Simulation summary

Task: estimate the r2SCAN+rVV10 result for Ca11InSb9 [Iba2].
Answer: nearest neighbours (Sb–Sb) 2.85 Å, nearest neighbours (In–Sb) 2.89 Å and nearest neighbours (Ca–Sb) 3.04 Å

Q: What does r²SCAN give for K2BaRuO4 [I-4m2]?
A: The nearest neighbours (Ru–O) is 1.88 Å, the nearest neighbours (K–O) is 2.56 Å and the nearest neighbours (Ba–O) is 2.86 Å.

Q: What does r2SCAN+U give for Mn2VO4 [Cm]?
A: The nearest neighbours (V–O) is 1.85 Å and the nearest neighbours (Mn–O) is 1.96 Å.

Q: What does r2SCAN+rVV10 give for Cs$_{2}$BeSe$_{2}$ [No. 65]?
A: The nearest neighbours (Be–Se) is 1.97 Å and the nearest neighbours (Cs–Be) is 3.55 Å.

Q: What does r²SCAN give for Y$_{2}$Ga$_{2}$Al$_{3}$ [No. 12]?
A: The nearest neighbours (Ga–Ga) is 2.50 Å, the nearest neighbours (Ga–Al) is 2.62 Å and the nearest neighbours (Y–Ga) is 2.97 Å.

Task: estimate the r²SCAN result for LiLa2PdO6 [P21/c].
Answer: nearest neighbours (Pd–O) 1.97 Å, nearest neighbours (Li–O) 2.03 Å and nearest neighbours (La–O) 2.42 Å

Q: What does r²SCAN give for V$_{4}$Co$_{2}$Si$_{5}$ [No. 72]?
A: The nearest neighbours (Co–Si) is 2.31 Å, the nearest neighbours (V–Si) is 2.36 Å and the nearest neighbours (Si–Si) is 2.37 Å.

Q: What does r²SCAN give for Cs$_{3}$CaV$_{2}$O$_{8}$ [No. 12]?
A: The nearest neighbours (V–O) is 1.69 Å, the nearest neighbours (Ca–O) is 2.36 Å and the nearest neighbours (Cs–O) is 2.94 Å.